First-principles data

Within LDA, a sheet of BiSc2SbSe2Te4 (remark: doubtful: it includes the strain energy of another functional's geometry) is found to have a mixing energy relative to isostructural BiSb3Se2Te4 and BiSc3Se2Te4 sheets of 5.262 meV/atom.